Simulation summary

crystal & space group & method & remark & result \\
\hline
trigonal Bi2Mn2Ca & P-3m1 & r²SCAN & not the ground state & min. optical phonon freq. at Γ (imag. as negative) 49.69 1/cm \\
trigonal WVNb & P3m1 & r²SCAN & - & theoretical VBM–CBM gap 0.00 eV \\
tetragonal InK4I5 & I4/m & r²SCAN & - & density 3.397 g/cm3; average nearest-neighbour interatomic distance 3.531 Å; cell parameter a 11.20 Å; c-axis lattice parameter 7.065 Å; average distance between I and its 6 nearest neighbours 3.538 Å \\
tetragonal ordered Mg0.2Cd0.8O & I-4 & PBEsol & - & bulk elastic modulus 108 GPa \\
LaLu3O4F4 & Imm2 & r²SCAN & - & min. optical phonon freq. at Γ (imag. as negative) 24.11 1/cm; mean high-frequency relative permittivity 3.499; n_∞ (orientational average) 1.871 \\
monoclinic Au2Cs4HCl & P2/m & r²SCAN & doubtful & directional harmonic mean hole mass ⟨1/m_h*⟩⁻¹ 0.945 m₀ \\
tetragonal Ru2CO & I41/amd & SevenNet-0 (machine-learned potential) & without LO-TO splitting & maximum zone-center phonon frequency (no LO-TO splitting) 450 1/cm \\
tetragonal Hg2Mg2Ca & I4/mmm & PET-MAD-S 1.6 (machine-learned potential) & - & ΔH_f -0.38 eV atom⁻¹ \\